GGA-PBEsol gives a neutral Zr vacancy (8-fold site) in Zr2Sb [I4/mmm] (30-atom cell, Zr-rich) a formation energy of 1.40 eV.